First-principles data

| Compound | Case | Functional | Remark | Core-level Ti 2p3/2 binding-energy shift (relative to the substrate's own line) [eV] |
|---|---|---|---|---|
| bare, unpassivated (001) surface of the C54 polymorph of TiSi2 | surface Ti atom (bonded to 8 Si, and to C of the adsorbate; level with the adsorbate-free surface's top heavy atom) beside reacted octafluorocyclobutane (split into F (on Ti), C4F5 (on Ti) and 2 × F (on Si and Ti)), θ = 0.64 nm⁻² | PBEsol ΔSCF on r²SCAN+rVV10 geometries | its lab check passed, but had no case like this; the thin slab distorts; the surface is metastable, as it has a lower form; other products may be lower | 0.50 |
| TiN(100) (clean surface) | surface Ti atom (bonded to 5 N, and to O of the adsorbate; 0.1 Å above the adsorbate-free surface's top heavy atom; one of 2 alike) beside the adsorbed product of the step MoO2Cl* → MoO2* + Cl* (earlier: MoO2Cl2 dissociates at its bond to Cl), θ = 0.86 nm⁻² | RPBE ΔSCF on r²SCAN+rVV10 geometries | its lab check passed, but had no case like this; the product may have lower forms | 0.40 |